r2SCAN predicts that the (100) surface of TmP in Fm-3m has a work function of 4.16 eV.